Calculated properties

When a hexagonal WSi₂(0001) slab (space group No. 180) (thickness t = 6.6 Å) is calculated with PET-OMat-S (machine-learned potential), the surface energy per unit area is 1.7 J/m^2.
Experimentally, TiO2 (rutile, P42/mnm) has a mean surface energy of 2.2 J/m² (calorimetry). When a TiO₂-II(0 0 1) slab (space group No. 60) (thickness t = 9.8 Å) is calculated with Buckingham (force field), the surface energy per unit area is 1.9 J/m^2.
When a Si₃Ge₂C₃(1 1 0) slab (space group No. 42) (thickness t = 4.7 Å) is calculated with PET-OMAD-S (machine-learned potential), the surface energy per unit area is 1.3 J/m^2.
We ran PBE on the (11-20) surface of TiCuAl3 (space group P3m1) (6.2 Å film) (remark: doubtful: it includes the strain energy of another functional's geometry) and found that its surface energy per unit area is 1.3 J/m^2.